Calculated properties

1. a-In–Ga–Zn–O with cation ratio In:Ga:Zn = 3:1:1, In atom (neighbours O at 2.07, 2.14, 2.15, 2.29 and 2.38 Å; H at 1.89 Å; nearest metal Zn at 2.93 Å; 1.89 Å from the defect) at interstitial H (charge -1; as H on metal; nearest metals In at 1.9 Å, In at 2.0 Å, In at 2.7 Å, Zn at 2.9 Å and In at 3.2 Å): r2SCAN meta-GGA (remark: such values missed their lab check, which had only other elements; a learned potential made the glass; usually not the lowest form at this charge; includes a lasting rearrangement of the glass) quadrupole coupling C_Q of ¹¹⁵In -166 MHz, field-gradient asymmetry η 0.78
2. unsupported (201) nanosheet comprising 7 cationic layers of antipolar Pbca-ZrO<sub>2</sub>, 10.1 x 5.3 x 5.1 Å reference cell for hkl, uncovered surfaces: one-shot HSE06 on r2SCAN+rVV10 orbitals and geometries (remark: not checked against measurements; the k-mesh can miss a band edge) electron affinity (from the bulk band edge, mean of both faces) 1.53 eV
3. non-crystalline InGaZnO<sub>4</sub> formed by cooling at 270 kelvin per picosecond, In atom (bonded to 6 O at 2.08 to 2.40 Å), pristine, quenched model 6: HSE06 on r2SCAN geometries (remark: such values missed their lab check, which had only other elements; a learned potential made the glass; the sign means little, as η is near 1) quadrupole coupling C_Q of ¹¹⁵In 196 MHz
4. Au(111) with 5.2 Cl per nm² on its terrace, etch step *AuCl + *Cl → AuCl2(g) (the Au is an adatom, and takes Cl from the terrace), 1.16 nm² cell: r2SCAN+rVV10 zero-point correction to the activation barrier -0.01 eV
5. gas-phase dissociative electron attachment e⁻ + Te(SiMe3)F → Te(SiMe3)⁻ + F: ωB97M-V//ωB97X-D3(BJ) (remark: not checked against measurements) thermochemical threshold energy at 0 K 1.27 eV
6. bare Mo(110) versus amorphous SiO2 with 4.1 OH per nm², initial uptake of bis(tert-butylimido)bis(dimethylamido)molybdenum after the inhibitor acetic acid (100 Pa; a layer with a one-molecule gap in each cell wherever it stays), precursor at 10 Pa: transition-state theory on rev-vdW-DF2//r2SCAN+rVV10 (no better than guessing on published processes) (remark: this method missed its lab check on sticking probabilities; first steps on ideal surfaces, not a film's selectivity; one patch of a glass that a learned potential made; the slab has a lower form; this approach missed its lab check on selectivity; uptake on SiO2 is rough) log10 of the uptake rate on Mo(110) over that on SiO2 (150 °C) -19.6
7. clean copper (111) surface, ordered monolayer of the alkyne C14H26 (R-C≡CH → RCC* + ½ H2, R = dodecyl), packing density 4.55 molecules/nm², 1 per supercell: r2SCAN+rVV10 on rev-vdW-DF2 geometries (remark: not checked against measurements) reaction energy per molecule (from the uncoated surface and the gas, negative if favourable) -1.89 eV, work function of the uncoated surface 4.94 eV
8. gaseous ReH3, name: rhenium trihydride: PBE0-D3(BJ)//ωB97X-D3(BJ) (remark: the singlet is spin-contaminated, so the true gap may differ much; a ground state's spin is unsure) electronic energy of the singlet relative to the quintet 0.56 eV
9. bond cleavage in CO<sub>2</sub>* forming CO* + O* on Si-terminated tetragonal MoSi<sub>2</sub>(112) after preadsorption of 12.1 O atoms nm⁻², A = 1.24 nm²: optB88-vdW//rev-vdW-DF2 (remark: the same calculation in rev-vdW-DF2 missed its lab check on clean surfaces' barriers; the layer has a lower arrangement that the search missed; the barrier may be too high, as the path starts above the reactants' lowest state; the surface itself rearranges; the layer rearranges into a higher form than its reference, and a lower one may exist; may include a further rebuilding of the surface; it binds differently on the clean surface) energy of the transition state less that on the clean surface, both relative to the gas 0.72 eV
10. amorphous In-Zn oxide (In:Zn = 1:1), Zn atom (bonded to 4 O at 1.89 to 1.98 Å), defect-free, quenched sample 2: r2SCAN meta-GGA (remark: such values missed their lab check; a learned potential made the glass) quadrupole coupling C_Q of ⁶⁷Zn -15.6 MHz, field-gradient asymmetry η 0.56
11. the reaction Co(acac)2* → Co(CH3C(O)CHC(CH2)O)(acac)* + H* on Co(0001), acac: acetylacetonate: optB88-vdW//rev-vdW-DF2 (remark: the same calculation in rev-vdW-DF2 missed its lab check; it probably has a faster way to split) activation barrier from the adsorbed reactant 0.43 eV, energy of the transition state relative to the gas-phase reactant -2.08 eV
12. MgCp2 adsorbed on 4H-SiC(0001), with one OH on each top Si atom, coverage 1.02 per nm², intact: rev-vdW-DF2//r2SCAN+rVV10 (remark: not checked against measurements; an idealized termination) adsorption energy (negative if bound) -0.42 eV
13. Se-doped ZnO (P63mc, 6.25% of O sites substituted, 2.6×10²¹ cm⁻³), periodic neutral impurities, r2SCAN lattice of the undoped host, spin-orbit coupling neglected: r2SCAN meta-GGA (remark: not checked against measurements) band velocity relative to the undoped band's (corrected for the array's band folding, conduction band, at the level that one electron per dopant would reach) 1.02, spectral weight kept by the unfolded band (conduction band, at the level that one electron per dopant would reach) 89 %, share of the band on Se (conduction band, at the level that one electron per dopant would reach) 3.0 %, share of the band on the replaced atom before doping (conduction band, at the level that one electron per dopant would reach) 3.7 %
14. aqueous half-reaction [MoO(OH)(H2O)4]²⁺ + H⁺ + e⁻ ⇌ [MoO(H2O)5]²⁺: ωB97M-V/SMD//B3LYP-D4 with 12 explicit outer waters (remark: the method's mean absolute error on like measurements is 0.19 V; a structure keeps a stray imaginary mode) standard reduction potential vs SHE 0.18 V
15. H-terminated Si(110) (one H per surface Si atom), etch step (*Si)(*SiH)2SiH + NH3(g) → (*Si)(*SiH)SiH(NH2) + *SiH2 (NH3 breaking the Si-Si chain bond), in-plane cell area of 1.25 nm²: r2SCAN+rVV10 zero-point correction to the activation barrier (from the adsorbed state) -0.08 eV, zero-point correction to the transition-state energy (relative to the separated reactants) -0.05 eV, zero-point correction to the adsorption energy before reaction 0.03 eV, zero-point correction to the reaction energy (from the separated reactants to the product) 0.00 eV
16. AlMe2Cl on clean NiO(100), associative (non-dissociative) adsorption at 0.73 nm⁻²: r2SCAN+rVV10 (remark: not checked against measurements; no Hubbard U) adsorption energy (against half a free [AlMe2Cl]2 molecule) -1.87 eV
17. hydrolytic Si–N scission by the acid H₃O⁺(aq) in a Si(NH₂)₃-NHSi(OH)₃ cluster representing silicon nitride, 3 added explicit waters, c(etchant) = 1 mol/L, along the associative path: ωB97M-V/SMD//B3LYP-D4 (remark: this method missed its lab check; probably overstates the barrier, as another protonated group would leave first; ωB97M-V's Si-N barriers are far below those from measured etch rates) gas-phase electronic part of the Gibbs energy barrier at 25 °C 100.9 kJ/mol, continuum solvation part of the Gibbs energy barrier at 25 °C -23.5 kJ/mol, zero-point part of the Gibbs energy barrier at 25 °C -10.4 kJ/mol, thermal enthalpy part of the Gibbs energy barrier at 25 °C -3.7 kJ/mol, entropic (-TΔS) part of the Gibbs energy barrier at 25 °C 6.9 kJ/mol
18. reaction Ir(C2H4)2(Cp)* → Ir(C2H4)(Cp)* + C2H4* on Al/Ir-terminated IrAl(110): RPBE//rev-vdW-DF2 (remark: only an estimate, as no saddle converged) energy of the transition state relative to the gas-phase reactant 2.48 eV
19. reaction ZrCpCl* → ZrCl* + (Cp)* on Si-terminated ZrSi2(021) (axes c < a < b): harmonic transition-state theory on rev-vdW-DF2 (remark: this method missed its lab check on barriers; DFT didn't follow the whole path) log10 of the forward rate constant in s⁻¹ (200 °C) -4.3, log10 of the forward rate constant in s⁻¹ (300 °C) -1.1, log10 of the forward rate constant in s⁻¹ (400 °C) 1.1, log10 of the backward rate constant in s⁻¹ (300 °C, per site at unit coverages) 7.4
20. the gas-phase reaction B(OEt)3 + HF → BF(OEt)2 + EtOH: PBE0-D3(BJ) (remark: not checked against measurements; the barrier from the reactants' complex may be much higher) activation enthalpy at 298 K (one step, from separated reactants) 64.9 kJ/mol, activation entropy at 298 K and 1 bar (one step, from separated reactants) -142 J/(mol K)
21. Bi(SH)<sub>2</sub>⁺ + SH⁻ channel in the electron-impact ion-pair dissociation of gas-phase Bi(SH)<sub>3</sub>: PBE0-D3(BJ)//ωB97X-D3(BJ) (remark: not checked against measurements) thermochemical threshold energy at 0 K 7.42 eV
22. CaNi<sub>2</sub>Si (No. 194), r2SCAN-optimized geometry: HSE06 hybrid DFT ballistic conductance per area (across the (0001) plane) 0.353 ×10¹⁵ S/m², ballistic conductance per area (across the (10-10) plane) 0.866 ×10¹⁵ S/m², ballistic conductance per area (across the (11-20) plane) 0.858 ×10¹⁵ S/m², ballistic conductance per area (across the (10-11) plane) 0.827 ×10¹⁵ S/m²
23. Zn segregant at the O-terminated Cu(111)/SiO<sub>2</sub>(0001) coincidence interface (SiO<sub>2</sub> as α-quartz), one solute per 0.66 nm² of interface, lattice-matched at 4:1 surface cells with a 0° twist, mismatch strain of 2.8% and 2.8% taken up by SiO<sub>2</sub>: RPBE (remark: the same calculation in r2SCAN missed its lab check; an idealized interface, with no sites tried inside the SiO2; the conductor would break within itself first; the bare oxygen-rich face may have a lower form) Rice-Wang change in the work of separation per solute atom (negative if embrittling) (solute on the Cu fracture surface) -0.11 eV
24. dissociative attachment process e + CH<sub>2</sub>ClBr → Br⁻ + CH<sub>2</sub>Cl in the gas phase: CCSD(T)//ωB97X-D3(BJ) (remark: not checked against measurements) thermochemical threshold energy at 0 K -0.57 eV
25. HZO (No. 7), H interstitial (H<sub>i</sub>), spin state with total moment 0 μB for defect charge +1 and 1 μB for defect charge 0: HSE06 hybrid DFT (remark: one charge is never the lowest (negative U); from an extrapolated curve; such values missed their lab check) relaxation energy (charge 0, from the geometry of charge +1) 0.90 eV, Huang Rhys factor (charge 0, from the geometry of charge +1) 18
26. one excess Zn atom in organosilicate low-k dielectric (SiCOH) with 1/4 of bridges as CH<sub>2</sub>, q = +2, average of the lowest-energy sites of the cells: r2SCAN meta-GGA (remark: this method missed its lab check; the glass is a bond-switching model) distance from Zn to its nearest atom 1.96 Å
27. bcc Mo(110)/melt-quenched MoO<sub>3</sub>/bcc Mo(110) junction with a MoO<sub>3</sub> thickness of about 4 Å, most stable of 3 small samples, stacking sequence given bottom to top, close-packed rows aligned: GGA-PBEsol (remark: the same calculation in r2SCAN missed its lab check; a learned potential made the glass; the film has reacted with the leads) rigid work of separation (at the weakest rigid cut) 3.03 J/m², relaxed work of separation (at the weakest rigid cut) 1.70 J/m², rigid work of separation (between the lower Mo and the MoO3) 7.00 J/m², rigid work of separation (between the MoO3 and the upper Mo) 7.40 J/m²
28. perovskite SrTiO3 with 1 Zr for Ti in 4 formula units, (110) film at -2% biaxial strain, space group P1, pseudocubic axes a ≤ b: DFT-LDA (remark: the same calculation in r2SCAN+rVV10 missed its lab check; for one orientation of the dopants; the cell is polar, so this may be a frozen ferroelectric's response; r2SCAN+rVV10 missed a lab check of how strain shifts anatase's soft mode; omits the quantum motion that keeps real SrTiO3 non-polar) soft-mode frequency along a 72 cm-1, soft-mode frequency along b 72 cm-1, soft-mode frequency along c 72 cm-1, soft-mode share of the ionic permittivity along a 0.14, soft-mode share of the ionic permittivity along b 0.25, soft-mode share of the ionic permittivity along c 0.74
29. the gas-phase reaction InH3 + H2S → InH2(SH) + H2: PBE0-D3(BJ) (remark: not checked against measurements) reaction enthalpy at 298 K -83.8 kJ/mol, reaction entropy at 298 K and 1 bar -14 J/(mol K)
30. the gas-phase dissociation FeBr2(CO)4⁻ → FeBr(CO)4 + Br⁻: ωB97M-V//ωB97X-D3(BJ) (remark: not checked against measurements) dissociation energy at 0 K 1.20 eV
31. chlorine ad-atom on a free-standing InSe sheet one layer thick: r2SCAN+rVV10 with spin–orbit coupling (remark: such values missed their lab check) transition level above valence band (+1/0) 1.13 eV, transition level below conduction band (+1/0) 0.92 eV, transition level relative to the vacuum level (+1/0) -5.11 eV
32. polar orthorhombic (Pca21) HfO2 with Sc on 6.25% of the cation sites and Nb on 6.25% of the cation sites, stress-free, one quasi-random Hf28Sc2Nb2O64 cell, uniform polarization reversal through the tetragonal structure: r2SCAN+rVV10 (remark: not checked against measurements) switching barrier 78.4 meV per formula unit, energy of the reversed state relative to the start, with the dopants left in place -0.7 meV per formula unit, spontaneous polarization (half the charge switched along c) 54.5 μC/cm²